When H on O's site in a stack of monoclinic HfO2(010) between Mo(110) electrodes (9.7 Å from the electrode's outer plane at interface 1, in the monoclinic HfO2, at a site bonded to 3 Hf, 9.4×10¹³ per cm²) is calculated with LAK (remark: one site in one model; not checked against measurements), the E_f at the electrode's EF (H2 and O2 molecule references) is 5.39 eV.

We ran r²SCAN on V_O in TiN(001)/m-HfO2(010)/TiN(001) with 7.5×10¹⁴ cm⁻² extra O (distance to the outermost electrode plane 9.6 Å, interface 1, in HfO2 (monoclinic), coordination 4 Hf, sheet density 9.4×10¹³ cm⁻²) (remark: one site in one model; not checked against measurements) and found that its E_form (EF = electrode Fermi level, μ referenced to molecular O2) is 6.53 eV, its gettering energy of this site's O into the electrode on an inner N site, the N moving towards the interface or into it (negative if exothermic) is 5.83 eV, its energy change on transferring O from this site to a pre-existing N vacancy in the gate metal (negative if favorable) is 1.34 eV and its energy change on moving this site's O atom to the closer interface (negative if energetically favorable) is 4.22 eV.